r2SCAN+rVV10 gives Ag$_2$TeCl$_6$ [P$\bar{3}$1m] an E$_{form}$ of -0.72 eV per atom.

r2SCAN gives Bi$_4$K$_3$Te$_8$ [R$\bar{3}$m] an E$_{form}$ of -0.55 eV per atom.

r2SCAN predicts that ullmannite-type PdSbTe has an E$_{form}$ of -0.37 eV per atom.

Experiment gives NbS2 (phase not stated) a formation enthalpy of -356 kJ/mol, or -1.23 eV/atom (298.15 K). optB86b-vdW predicts that 1T-niobium disulfide has an E$_{form}$ of -1.11 eV per atom.

r2SCAN predicts that tetragonal EuCo2As2 (europium cobalt arsenide) [No. 139] has an E$_{form}$ of -0.66 eV per atom.

r2SCAN gives InZr2SbO8 [C2/m] an E$_{form}$ of -2.70 eV per atom.

PBE predicts that BaTaSe3 [P63/mmc] has an E$_{form}$ of -1.30 eV per atom.

r2SCAN predicts that PbZr$_3$H$_5$ [P4/nmm] has an E$_{form}$ of -0.52 eV per atom.

r2SCAN predicts that Al$_2$ScLuO$_6$ [Pmn2$_1$] has an E$_{form}$ of -3.58 eV per atom.

r2SCAN predicts that cubic VSrO$_3$ [Pm$\bar{3}$m] has an E$_{form}$ of -3.04 eV per atom.

r2SCAN+rVV10 predicts that PaCu$_3$S$_4$ [P$\bar{4}$3m] has an E$_{form}$ of -0.51 eV per atom.

r2SCAN+rVV10 gives SnAlCuTe$_4$ [I$\bar{4}$] an E$_{form}$ of -0.30 eV per atom.